SCAN+rVV10 gives the point defect Co_{Nb} in Cr3Si-type Nb3Si (on 1 of 24 sublattice sites) a substitution energy of 0.24 eV.
MACE-MPA-0+D3(BJ) (machine-learned potential) gives B substituting for Se (site 2 of 2) in epsilon-InSe [P-6m2] (1 in 16) a substitution energy of 4.28 eV.
DFT-HSE06 predicts that the point defect Hf_{Zr} (14-fold site) in zirconium silicide (Zr5Si3) [Fmmm] (on 1 of 20 sublattice sites) has a substitution energy of 0.21 eV.
BEEF-vdW gives the point defect P_{Te} (site 2 of 2) in ordered GeS0.125Se0.625Te0.25 [Pm] (on 1 of 4 sublattice sites) a substitution energy of 1.03 eV.
PET-OMAD-S (machine-learned potential) gives the point defect Mg_{Al} (next to 8 Al and 4 Ti) in intermetallic TiAl2 [I4_1/amd] (on 1 of 16 sublattice sites) a substitution energy of 0.90 eV.
DFT-HSE06 gives the point defect As_{Ge} (5-fold site) in barium magnesium gold germanide (Ba2MgAu4Ge3) [C222] (on 1 of 9 sublattice sites) (remark: doubtful: it includes the strain energy of another functional's geometry) a substitution energy of -0.49 eV.
DFT-HSE06 gives the point defect Mo_{V} in intermetallic V2W [Fd-3m] (on 1 of 16 sublattice sites) a substitution energy of 0.72 eV.
DFT (LDA) predicts that Ag substituting for Cd in CdSe [Fm-3m] (1 in 16) (remark: doubtful: it includes the strain energy of another functional's geometry) has a substitution energy of 1.18 eV.
DFT-HSE06 gives the point defect Si_{Ga} in intermetallic FeNiGa2 [P4/mmm] (on 1 of 16 sublattice sites) (remark: doubtful: it includes the strain energy of another functional's geometry) a substitution energy of -0.14 eV.
MACE-MPA-0 (machine-learned potential) gives Sb substituting for Si in MgLaRhSi2 [I-4m2] (1 in 10) a substitution energy of 0.17 eV.
DFT (LDA) gives the point defect Ba_{Ca} in intermetallic CaNbRh [P4/nmm] (on 1 of 8 sublattice sites) (remark: doubtful: it includes the strain energy of another functional's geometry) a substitution energy of 0.69 eV.
r2SCAN+D3(BJ) predicts that the point defect I_{Te} (site 1 of 2) in Cu2YLaO2Te2 [P4mm] (on 1 of 8 sublattice sites) has a substitution energy of 0.63 eV.
DFT-PBEsol predicts that In substituting for Si in SiP2O7 [P21/c] (1 in 4) has a substitution energy of 5.53 eV.
PET-MAD-S 1.6 (machine-learned potential) gives the point defect Ca_{Na} in francium sodium aluminum chloride (Fr2NaAlCl6) [Fm-3m] (on 1 of 4 sublattice sites) a substitution energy of 0.24 eV.
DFT-r2SCAN predicts that the point defect Al_{Pt} in intermetallic Pt3In8Ga [Pm-3m] (on 1 of 6 sublattice sites) has a substitution energy of 2.11 eV.
PET-OMat-S (machine-learned potential) gives the point defect Cu_{Mg} (site 1 of 3) in Sc2Mg3SiO8 [Cm] (on 1 of 6 sublattice sites) a substitution energy of 4.79 eV.